{"formula": "LaSc26Bi13", "sg": "Amm2", "xc": "r2SCAN+rVV10", "volume per atom [Å³ per atom]": 24.9}
{"formula": "TiO2(100) (P42/mnm) on top of hexagonal Si3N4(11-20), fit 3", "xc": "r2SCAN+rVV10", "W_sep [J m-2]": 2.26, "minimum distance across the interface d_min [Å]": 1.63, "interface dipole [eV]": -2.11}